{"compound": "Ba₂WO₅", "space_group": "Pnma", "system": "Ag substitutional on W (AgW), substitution level 1/4", "method": "DFT (r2SCAN)", "unit-cell edge length a [Å]": 7.430, "cell length b [Å]": 5.743, "lattice constant c [Å]": 11.51, "average distance from the dopant site to its 6 nearest neighbors [Å]": 2.010, "ΔV_atom/V_atom [%]": 0.055}